Computed values

r²SCAN+U run on MgMnTi(PO4)3 (Cc) finished: bulk modulus = 133 GPa
r²SCANh run on Mg3NiO4 (Pm-3m) finished: energy of formation = -2.6 eV per atom
r²SCAN run on Hf2Al4C5 (R-3m), interstitial P finished: volume that one added P atom takes up = -0.4 Å³, change of the cell's net moment with one P atom added = 0.00 μB
HSE run on GeSi2O6 (C2/c) finished: net moment = 0.0 μB per atom